compound & symmetry & theory & remark & magnetization M [μB/atom] \\
\hline
YbLuMgSi$_2$ & Cmmm, orthorhombic & r²SCAN & the magnetic order is undecided & 0.00 \\
Pt(O$_2$)F$_6$ & P$\bar{1}$, triclinic & r²SCAN & - & 0.00 \\
LiRuO$_2$F$_2$ & I4$_1$md, tetragonal & r²SCAN & - & 0.00 \\
NaTl$_2$Bi & P4$_2$/mmc, tetragonal & r²SCAN & - & 0.00 \\
CrS & Cccm, orthorhombic & r2SCAN+rVV10 & - & 0.00 \\
ZnGa2SiSb4 & P-42m & HSE06+D3 & - & 0.00 \\
RbCaBi & P4/nmm, tetragonal & r2SCAN+rVV10 & - & 0.00 \\
antifluorite Na$_2$S & - & PBE & - & 0.00 \\